{"formula": "Ti4N2PSb", "sg": "P-6m2", "xc": "HISS", "D(E) averaged from about 0.4 eV below to about 0.4 eV above E_F [states/eV per atom]": 0.388}
{"formula": "Pt2 Sb1 Se3", "sg": "P-3, #147", "case": "indium substituting for antimony (InSb), 1 in 6", "xc": "GGA-PBEsol", "D(E) averaged from about 0.4 eV below to about 0.4 eV above E_F [states/eV per atom]": 0.383}
{"formula": "La1 Pd1 Si1", "sg": "I41md, #109", "case": "gadolinium substituting for lanthanum (GdLa), 25% Gd", "xc": "HSE", "D(E) averaged from about 0.4 eV below to about 0.4 eV above E_F [states/eV per atom]": 0.482, "spin polarization near E_F [%]": 2.36, "M_tot per cell [μ_B]": 7.205, "highest spin magnetic moment among all atomic sites [μ_B]": 7.138}
{"formula": "Au4 Ga3 Y2 Zn1", "sg": "C222, #21", "case": "palladium substituting for gold (PdAu) (site 2 of 3), 1 in 12", "xc": "GGA-PBEsol", "D(E) averaged from about 0.4 eV below to about 0.4 eV above E_F [states/eV per atom]": 0.486}
{"formula": "Co4 Fe1", "sg": "P-3m1, #164", "xc": "r²SCAN", "D(E) averaged from about 0.4 eV below to about 0.4 eV above E_F [states/eV per atom]": 0.747, "spin polarization near E_F [%]": -66.10, "highest spin magnetic moment among all atomic sites [μ_B]": 2.843}
{"formula": "Al2 Cu9 Sc1", "sg": "C2/m, #12", "case": "neutral copper vacancy (VCu) (6-fold site), 36-atom cell", "xc": "BEEF-vdW", "D(E) averaged from about 0.4 eV below to about 0.4 eV above E_F [states/eV per atom]": 0.441}
{"formula": "Zr4Co7Ge6", "sg": "Im-3m", "case": "Mn substituting for Zr, 25% Mn", "xc": "r²SCAN", "remark": "doubtful", "D(E) averaged from about 0.4 eV below to about 0.4 eV above E_F [states/eV per atom]": 0.434, "M_tot per cell [μ_B]": 4.181}
{"formula": "Al1 N1 V2", "sg": "P63/mmc, #194", "case": "neutral aluminum-on-vanadium antisite defect (Al_V), 32-atom cell", "xc": "HSE", "D(E) averaged from about 0.4 eV below to about 0.4 eV above E_F [states/eV per atom]": 0.483}
{"formula": "Al4 Cu1 Ti1", "sg": "I4/mmm, #139", "xc": "HSEsol", "D(E) averaged from about 0.4 eV below to about 0.4 eV above E_F [states/eV per atom]": 0.592}
{"formula": "Mg1 Pd6 Ta1", "sg": "P4/mmm, #123", "case": "indium substituting for magnesium (InMg), 1 in 4", "xc": "r²SCAN", "D(E) averaged from about 0.4 eV below to about 0.4 eV above E_F [states/eV per atom]": 0.381}
{"formula": "Al1 Fe14 Si1", "sg": "P4/mmm, #123", "case": "neutral iron vacancy (VFe) (site 4 of 5), 32-atom cell", "xc": "r²SCAN", "D(E) averaged from about 0.4 eV below to about 0.4 eV above E_F [states/eV per atom]": 0.589, "spin polarization near E_F [%]": -41.58, "M_tot per cell [μ_B]": 69.17, "highest spin magnetic moment among all atomic sites [μ_B]": 2.877}
{"formula": "TaV2Ge6", "sg": "C222", "case": "Hf substituting for V, 1 in 8", "xc": "optB86b-vdW", "D(E) averaged from about 0.4 eV below to about 0.4 eV above E_F [states/eV per atom]": 0.441}
{"formula": "4H-NbSe2", "sg": "P-6m2, #187", "case": "antimony substituting for selenium (SbSe) (site 4 of 4), 1 in 24", "xc": "LDA", "D(E) averaged from about 0.4 eV below to about 0.4 eV above E_F [states/eV per atom]": 0.763}
{"formula": "S5 Se1 Ta1 W2", "sg": "Cm, #8", "case": "phosphorus substituting for sulfur (PS) (site 3 of 3), 20% P", "xc": "rSCAN", "D(E) averaged from about 0.4 eV below to about 0.4 eV above E_F [states/eV per atom]": 0.505}
{"formula": "Mo3 S8 Zr1", "sg": "Imm2, #44", "xc": "v2-sregTM", "D(E) averaged from about 0.4 eV below to about 0.4 eV above E_F [states/eV per atom]": 0.290}
{"formula": "Ag1 Au7 Cu1 Sn2", "sg": "Cm, #8", "xc": "r2SCAN+SOC", "D(E) averaged from about 0.4 eV below to about 0.4 eV above E_F [states/eV per atom]": 0.311}